{"formula": "a Ge vacancy near the interface of SiO2 on Ge(001)", "case": "4.9 Å into the Ge from interface 1, at a site bonded to 4 Ge", "xc": "r2SCAN meta-GGA", "remark": "one site in one model; shallow levels aren't counted", "most stable defect charge state with the Fermi energy at the top of the germanium valence band [e]": -1, "stable charge q with the Fermi energy at the bottom of the Ge conduction band [e]": -2}
{"formula": "germanium vacancy (V_Ge) in the vicinity of the Ge(001)-GeO2 interface", "case": "2.1 Å from interface 1 into the Ge, bonded to 4 Ge atoms", "xc": "r2SCAN meta-GGA", "remark": "one site in one model; shallow levels aren't counted; the defect moves or rebonds away from this site; includes a wider rearrangement of the stack", "most stable defect charge state with the Fermi energy at the top of the germanium valence band [e]": 0.00, "stable charge q with the Fermi energy at the bottom of the Ge conduction band [e]": -2}